DFT results

La2AgSnSe5 (Cmc21); r²SCAN+rVV10; DOS(EF) 0.34 per eV per atom
CuMg30TiO32 (P4/mmm); r²SCAN+U; avg. Bader charge (Cu) 0.66 e; avg. Bader charge (Mg) 1.74 e; avg. Bader charge (Ti) 1.97 e; avg. Bader charge (O) -1.72 e
Zr2NiCu3Al2 (P3m1); r2SCAN; reflectance at 450 nm 50 %; reflectance at 550 nm 49 %; reflectance at 633 nm 47 %; reflectance at 650 nm 47 %
Au5Bi2Ge (Cm); r2SCAN; calculated density 14.4 g/cm³
AuPd8Sb2 (C2/m); r2SCAN; imaginary dielectric function ε2 (interband only) at 0.5 eV 106; imaginary dielectric function ε2 (interband only) at 0.75 eV 50; imaginary dielectric function ε2 (interband only) at 1 eV 35; imaginary dielectric function ε2 (interband only) at 1.25 eV 28; imaginary dielectric function ε2 (interband only) at 1.5 eV 21; imaginary dielectric function ε2 (interband only) at 2 eV 17
AgFe2Cl6 (C2); r²SCAN+U+rVV10; average electron effective mass 36.00 m_e
ClDyMoO4 (C2/m); r2SCAN; chlorine 3p occupation number per atom 5.5; chlorine 3p band centre (filled states only, valence band top at zero) -1.05 eV
CuPS4 (C2/c); r²SCAN+rVV10; average volume of copper atoms by Bader partitioning 14.5 Å3; average volume of phosphorus atoms by Bader partitioning 10.1 Å3; average volume of sulfur atoms by Bader partitioning 29.9 Å3